Au2TaSe in R-3m, no. 166 by rVV10 (remark: doubtful: it includes the strain energy of another functional's geometry) → ΔEf 0.31 eV/atom